formula, case, functional, remark, result
wurtzite aluminum nitride, "Al-site La, neutral charge state, isotropic average", HSE06 (partly with r²SCAN force constants) + T-matrix and Boltzmann transport, "the same calculation in r2SCAN missed its lab check; from a small supercell, whose images affect the defect strongly", threshold defect concentration (lowering the lattice thermal conductivity at 300 K by 10%) 1.5e+18 cm⁻³; threshold defect concentration (lowering the lattice thermal conductivity at 300 K by 50%) 3.5e+19 cm⁻³
"Li–O pair (neutral atoms, isolated)", "head-on impact, CM-frame energies, lowest electronic state obtained", scalar-relativistic r²SCAN, not checked against measurements, distance of closest approach (at 1000 eV) 0.1554 Å; distance of closest approach (at 3000 eV) 0.0748 Å
wurtzite GaN co-doped with Mg (16.7% of cation sites) and Zr (16.7% of cation sites), "zero stress, one Ga32Mg8Zr8N48 SQS supercell, coherent switching path through the planar layered-hexagonal structure", HSE06 on r²SCAN+rVV10 geometries, not checked against measurements, switching barrier 233.6 meV per formula unit
"dissociative (e,2e) ionization of gas-phase Ru(CO)2(NH3) to CO⁺ and neutral Ru(CO)(NH3)", -, PBE0-D3(BJ)//ωB97X-D3(BJ), not checked against measurements, thermochemical threshold energy at 0 K 16.03 eV